Simulation summary

* VCsNF3 (space group R3m): r²SCAN volume per atom 52.6 Å³/atom